Computed values

Q: What does transition-state theory on r2SCAN+rVV10 give for the reaction Si-CH3 + H2O → Si-OH + CH4 of one molecule with one Si-CH3 bond in hydrogenated amorphous silicon carbonitride (SiCN:H) with 39% H (modelled as Si36N22C28H54) (at one 1.85 Å bond picked for a low product, with the attacked Si bonded to 2 N and 2 C, and the leaving C to 3 H and 1 Si at angles of 108°, 110° and 114° to the bond) (remark: not checked against measurements; the glass is a bond-switching model; no tunnelling or back reaction)?
A: The lg A at 900 °C (prefactor A in s⁻¹, incl. ZPVE contribution) is 11.8.

Q: What does transition-state theory on r2SCAN+rVV10 give for the reaction Si-CH3 + H2O → Si-OH + CH4 of one molecule with one Si-CH3 bond in low-k organosilicate glass (SiCOH) with a 1:3 CH3:Si ratio (Si30C10O55H30 supercell) (at one 1.83 Å bond picked as typical, with the attacked Si bonded to O at 1.61, O at 1.62, O at 1.64 and C at 1.83 Å, and the leaving C to 3 H and 1 Si at angles of 110°, 111° and 112° to the bond) (remark: not checked against measurements; the glass is a bond-switching model; no tunnelling or back reaction)?
A: The lg A at 25 °C (prefactor A in s⁻¹, incl. ZPVE contribution) is 14.3, the log10 of the rate constant in s⁻¹ from the pre-reaction complex at 400 °C is -2.9, the decadic logarithm of the rate in s⁻¹, normalised per bond, with the dissolved molecules in equilibrium with 1 bar of gas at 400 °C is -7.8, the lg A at 400 °C (prefactor A in s⁻¹, incl. ZPVE contribution) is 13.0, the log10 of the rate constant in s⁻¹ from the pre-reaction complex at 900 °C is 3.5 and the decadic logarithm of the rate in s⁻¹, normalised per bond, with the dissolved molecules in equilibrium with 1 bar of gas at 900 °C is -2.1.